[GGA-PBEsol] tetragonal Au3 In1 N4 Sr4 in I4mm (remark: doubtful: the cell and its end members may not have kept one structure): enthalpy of mixing ΔH_mix from the P4/nmm end members SrInN and SrAuN = -25.25 meV atom⁻¹